Computed values

According to RPBE, Si at the Σ5 (001) twist grain boundary in bcc Mo (1.01 solute atoms per nm²) (remark: the same calculation in r2SCAN missed its lab check) has a strongest-binding-site segregation energy, relative to the most stable site in bulk Mo (negative if bound) of -0.87 eV.